First-principles data

crystal & system & method & remark & result \\
\hline
otherwise H-covered Si(110) & band of the Si-H stretch of SiH bonded to three Si (2 modes per cell) beside the reacting site before the step SiH2Cl2(g) → SiHCl2* + H* (at two bonded surface atoms (bare Si and bare Si)), 1.3 nm² cell & rev-vdW-DF2 & not checked against measurements & out-of-plane IR intensity per cell 19 km/mol \\
α-cristobalite SiO2(101) slab bearing 4.9 single silanols (≡Si-OH) per square nanometer of surface & band of the skeletal bend at CH bonded to two C and Hf (mixed with the skeletal bend at C bonded to three C and Hf; Hf-C stretch of C bonded to three C and Hf; the 3rd highest in wavenumber of 3 such; 2 modes per cell) at the reacting site after the step O-H* + Hf(MeCp)2Me(OMe) → O-Hf(MeCp)2Me* + MeOH, 1.6 nm² cell & rev-vdW-DF2 & not checked against measurements; the product may have lower forms & out-of-plane IR intensity per cell 1.4 km/mol \\
bare β-Si3N4(0001) & band of the symmetric Si-C stretch of CH3 bonded to Si (one mode per cell) at the reacting site after the step SiMe3(NMe2) → SiMe3* + NMe2*, 1.5 nm² cell & rev-vdW-DF2 & not checked against measurements; the product may have lower forms & out-of-plane IR intensity per cell 1.1 km/mol \\
HfO2(001) (monoclinic, hydroxylated, 7.6 bridging OH/nm²) & band of the bend of OH bonded to two Hf and Mo (the lower in wavenumber of 2 such; one mode per cell) at the reacting site before the step O-H* + O-MoO2Cl* → (O)2MoO2* + HCl (earlier: MoO2Cl2 binds at O-H and loses Cl as HCl), 1.1 nm² cell & rev-vdW-DF2 & not checked against measurements; less sure, as it couples to atoms that were held & out-of-plane IR intensity per cell 12 km/mol \\
Ru(0001) with 0.25 ML of O in hcp hollows, (2×2) & band of the symmetric Ru-O stretch of O bonded to Mo and two Ru (one mode per cell) at the reacting site after the step MoO2Cl2 → MoO2Cl* + Cl*, 1.0 nm² cell & rev-vdW-DF2 & not checked against measurements; the product may have lower forms & out-of-plane IR intensity per cell 2.7 km/mol \\
Ge(100)-2×1 saturated with one OH and one H per dimer (OH groups aligned on one side of the row) & band of the rock of CH3 bonded to C (mixed with the rock of CH3 bonded to N; C-C stretch of CH3 bonded to C; the higher in wavenumber of 2 such; 4 modes per cell) at the reacting site after the step O-H* + Hf(NEtMe)4 → O-Hf(NEtMe)3* + HNEtMe, 1.3 nm² cell & r2SCAN+rVV10 & not checked against measurements; the product may have lower forms & out-of-plane IR intensity per cell 13 km/mol \\
AlN(10-10) fully covered with Al–OH and N–H groups (one adsorbate per top-layer Al or N) & band of the O-H stretch of hydrogen-bonded OH bonded to Al and Hf (one mode per cell) at the reacting site after the step O-H* + Hf(NMe2)4 → O-Hf(NMe2)3* + HNMe2, 0.9 nm² cell & DFT-PBEsol & not checked against measurements; the product may have lower forms; rough, from few k-points & absolute IR intensity A per cell (E ∥ surface, both directions summed) 780 km/mol \\
GaN(10-10) fully covered with Ga–NH2 and N–H groups (one adsorbate per top-layer Ga or N) & band of the Ga-N stretch of NH bonded to Ga and Hf (mixed with the Ga-N stretch of NH2 bonded to Ga and Hf; one mode per cell) at the reacting site after the step N-H* + HfCl4 → N-HfCl3* + HCl, 1.0 nm² cell & rev-vdW-DF2 & not checked against measurements; the product may have lower forms & out-of-plane IR intensity per cell 1.2 km/mol \\
a-InGaZnO4 terminated by OH at an areal density of 6.9 nm⁻² & band of the Zn-O stretch of O bonded to Ga, In and Zn (mixed with the In-O stretch of O bonded to Ga, In and Zn; skeletal bend at Ga bonded to five O; one mode per cell) at the reacting site after the step O-H* + ZnEt2 → O-ZnEt* + C2H6, 1.2 nm² cell & DFT-PBEsol & not checked against measurements; one small patch, and a learned potential made the glass; the product may have lower forms; rough, from few k-points & absolute IR intensity A per cell (E ∥ surface, both directions summed) 140 km/mol \\
bare Mo(110) & band of the symmetric Mo-Cl stretch of Cl bonded to three Mo (mixed with the symmetric W-Cl stretch of Cl bonded to Mo and W; one mode per cell) at the reacting site after the step WCl5 → WCl4* + Cl*, 1.1 nm² cell & DFT-PBEsol & not checked against measurements; the product may have lower forms & out-of-plane IR intensity per cell 1.8 km/mol \\
hydroxylated α-Al2O3(0001), with 15.3 bridging OH per nm² & band of the symmetric Ru-C stretch of CH bonded to two C and Ru (one mode per cell) at the reacting site after the step O-H* + Ru(EtCp)2 → O-Ru(EtCp)* + EtCpH, 1.4 nm² cell & DFT-PBEsol & not checked against measurements; the product may have lower forms; less sure, as it couples to atoms that were held; rough, from few k-points & absolute IR intensity A per cell (E ∥ surface, both directions summed) 120 km/mol \\